First-principles data

intermetallic Hf3Zr3FeSn2 (P-62m) by r2SCAN → worst-axis resistivity scaling figure of merit ρ0 × λ 32.0 ×10⁻¹⁶ Ω m², degree of spin polarization of the current 10 %
intermetallic CaCu2ZnGa (Imm2) by r2SCAN → worst-axis resistivity scaling figure of merit ρ0 × λ 14.7 ×10⁻¹⁶ Ω m²
intermetallic LaPdAuIn (R3m) by r2SCAN → worst-axis resistivity scaling figure of merit ρ0 × λ 19.1 ×10⁻¹⁶ Ω m²
SrCu5Ga2 (Immm) by r2SCAN → worst-axis resistivity scaling figure of merit ρ0 × λ 15.6 ×10⁻¹⁶ Ω m²
Ca2Ru2Ga2C (C2/m) by r2SCAN → worst-axis resistivity scaling figure of merit ρ0 × λ 30.3 ×10⁻¹⁶ Ω m²
intermetallic Au2TaAl (P4mm) by r2SCAN → worst-axis resistivity scaling figure of merit ρ0 × λ 22.5 ×10⁻¹⁶ Ω m²
scandium chromium silver carbide Sc2CrAgC (P4/mmm) by r2SCAN → worst-axis resistivity scaling figure of merit ρ0 × λ 30.2 ×10⁻¹⁶ Ω m², degree of spin polarization of the current -3 %
intermetallic SrAgZnSn2 (I-4m2) by r2SCAN → worst-axis resistivity scaling figure of merit ρ0 × λ 30.7 ×10⁻¹⁶ Ω m²
calcium gold germanide CaAu4Ge2 (C2/m) by r2SCAN → worst-axis resistivity scaling figure of merit ρ0 × λ 42.1 ×10⁻¹⁶ Ω m²
intermetallic Rh2ZnGa (Pmma) by r2SCAN → worst-axis resistivity scaling figure of merit ρ0 × λ 14.0 ×10⁻¹⁶ Ω m²
Hf2PtAs (P21/m) by r2SCAN → worst-axis resistivity scaling figure of merit ρ0 × λ 40.0 ×10⁻¹⁶ Ω m²
ScAgAu2 (Pmmn) by r2SCAN → worst-axis resistivity scaling figure of merit ρ0 × λ 17.2 ×10⁻¹⁶ Ω m²
RhSi4As4 (P1) by r2SCAN → worst-axis resistivity scaling figure of merit ρ0 × λ 33.4 ×10⁻¹⁶ Ω m²
Zr3Ru4Ga (P4/mmm) by r2SCAN → worst-axis resistivity scaling figure of merit ρ0 × λ 28.2 ×10⁻¹⁶ Ω m²
Hf2Pd2Ge (P4/mbm) by r2SCAN → worst-axis resistivity scaling figure of merit ρ0 × λ 38.5 ×10⁻¹⁶ Ω m²
BaSr2LaRh (P4/mmm) by r2SCAN → worst-axis resistivity scaling figure of merit ρ0 × λ 37.9 ×10⁻¹⁶ Ω m², degree of spin polarization of the current -41 %
intermetallic HfCuZnSn (Pmmm) by r2SCAN → worst-axis resistivity scaling figure of merit ρ0 × λ 16.3 ×10⁻¹⁶ Ω m²
intermetallic Ni2CuZn5 (I4/mmm) by r2SCAN → worst-axis resistivity scaling figure of merit ρ0 × λ 8.13 ×10⁻¹⁶ Ω m²
intermetallic CaMg3Bi3 (R-3) by r2SCAN+rVV10 → worst-axis resistivity scaling figure of merit ρ0 × λ 38.0 ×10⁻¹⁶ Ω m²
intermetallic Ag9Ga2Sn (P4/mmm) by r2SCAN → worst-axis resistivity scaling figure of merit ρ0 × λ 12.4 ×10⁻¹⁶ Ω m²
AgZn2 (Cm) by r2SCAN → worst-axis resistivity scaling figure of merit ρ0 × λ 11.3 ×10⁻¹⁶ Ω m²
Mg4ZnIn4 (I4/mmm) by r2SCAN → worst-axis resistivity scaling figure of merit ρ0 × λ 11.0 ×10⁻¹⁶ Ω m²
intermetallic LaPd5 (P6/mmm) by r2SCAN → worst-axis resistivity scaling figure of merit ρ0 × λ 15.3 ×10⁻¹⁶ Ω m²
zirconium iron arsenide Zr2FeAs (P21/m) by r2SCAN → worst-axis resistivity scaling figure of merit ρ0 × λ 45.7 ×10⁻¹⁶ Ω m²